DFT results

a free-standing (011) film of 8 cation layers cut from polar orthorhombic (Pca21) Hf0.5Zr0.5O2, polar axis c, Hf and Zr in alternate planes, with 2 × (F⁻ added on the positive face and O replaced by F on the negative face) per 37 Å² cell / r2SCAN+rVV10 (remark: not checked against measurements; it may have no barrier to the lower form; only metastable; the k-mesh can miss a band edge) / ionization energy (IE) of the surface toward which the polarization points 6.17 eV / IE of the P⁻ face 5.94 eV / electron affinity χ of the positively poled surface 2.12 eV / electron affinity (negative polarization face) 1.90 eV / calculated band gap (counting any surface states) 4.04 eV
a free-standing (0001) film of 6 cation layers cut from wurtzite (P63mc) ZnO, 2×2 cell, with 4 × (Cl⁻ added on the positive face and H⁺ added on the negative face) per 36 Å² cell / one-shot HSE06 on r2SCAN+rVV10 orbitals and geometries (remark: not checked against measurements; some molecules are loosely bound and turn easily; sensitive to the arrangement of H; the k-mesh can miss a band edge) / ionization energy (IE) of the surface toward which the polarization points 7.64 eV / IE of the P⁻ face 4.50 eV / electron affinity χ of the positively poled surface 5.37 eV / electron affinity (negative polarization face) 2.23 eV / calculated band gap (counting any surface states) 2.27 eV
Pca2_1 ZrO2 (100) slab in vacuum (6 cation layers), c-polar, 1×2 surface cell (51 Å²), clean faces, 2 Sc_Zr + 1 V_O, in the middle of the film / one-shot HSE06 on r2SCAN+rVV10 orbitals and geometries (remark: not checked against measurements; the k-mesh can miss a band edge) / ionization energy of the surface with the higher vacuum level 8.36 eV / IE (lower-E_vac face) 8.15 eV / electron affinity of the surface with the higher vacuum level 3.31 eV / EA (lower-vacuum-level face) 3.11 eV / calculated band gap (counting any surface states) 5.05 eV
free-standing (0001) film of hexagonal La2O3, space group P-3m1, 6 cation layers thick, indexed on a 3.9 × 3.9 × 6.1 Å cell, 2×2 cell, bare, doped with 2 N for O and 1 O vacancy per 53 Å² cell, dopants in the second cation layer / r2SCAN+rVV10 (remark: not checked against measurements; the k-mesh can miss a band edge) / E_vac − E_VBM at the surface closest to the dopants 3.91 eV / IP (far surface) 4.38 eV / surface electron affinity on the side of the slab closer to the dopants 1.95 eV / χ (surface far from the dopants) 2.43 eV / calculated band gap (counting any surface states) 1.95 eV
Pca2_1 ZrO2 (100) slab in vacuum (6 cation layers), polarization axis c, 1×2 in-plane supercell, no surface passivation, 2 Zr replaced by Nd plus 1 O vacancy per 51 Å², substitution in the cation layer nearest the surface / one-shot HSE06 on r2SCAN+rVV10 orbitals and geometries (remark: not checked against measurements; the doped film is only metastable; the k-mesh can miss a band edge; 4f levels left out) / E_vac − E_VBM at the surface closest to the dopants 6.80 eV / IP (far surface) 8.35 eV / surface electron affinity on the side of the slab closer to the dopants 1.94 eV / χ (surface far from the dopants) 3.49 eV / calculated band gap (counting any surface states) 4.86 eV
free-standing α-PbO2-type (Pbcn) GeO2(110) slab with 4 cation layers, indexed in a 4.3 × 5.3 × 4.8 Å basis, double-sided H2O adsorption, 2 per side per 33 Å² cell / one-shot HSE06 on r2SCAN+rVV10 orbitals and geometries (remark: not checked against measurements; sensitive to the arrangement of H; the k-mesh can miss a band edge) / energy from the valence band maximum to the vacuum level (average of both surfaces) 8.77 eV / χ (mean of both faces) 4.24 eV / calculated band gap (counting any surface states) 4.53 eV
a free-standing (100) film of 6 cation layers cut from polar orthorhombic (Pca21) ZrO2, polar axis c, 1×2 cell, bare, doped with 1 Mg for Zr and 1 O vacancy per 51 Å² cell, dopants in the outermost cation layer / one-shot HSE06 on r2SCAN+rVV10 orbitals and geometries (remark: not checked against measurements; the doped film is only metastable; the k-mesh can miss a band edge) / E_vac − E_VBM at the surface closest to the dopants 8.31 eV / IP (far surface) 8.31 eV / surface electron affinity on the side of the slab closer to the dopants 3.12 eV / χ (surface far from the dopants) 3.12 eV / calculated band gap (counting any surface states) 5.19 eV
a free-standing (010) film of 6 cation layers cut from polar orthorhombic (Pca21) HfO2, polar axis c, 2×1 cell, bare, doped with 1 Ti for Hf per 53 Å² cell, dopants in the second cation layer at the face with the higher vacuum level before doping / one-shot HSE06 on r2SCAN+rVV10 orbitals and geometries (remark: not checked against measurements; the k-mesh can miss a band edge) / ionization energy of the face with the higher pre-doping vacuum level 8.76 eV / E_vac − E_VBM at the face with the lower vacuum level before doping 8.88 eV / χ, face with the higher vacuum level pre-doping 3.76 eV / EA, face with the lower undoped vacuum level 3.87 eV / calculated band gap (counting any surface states) 5.01 eV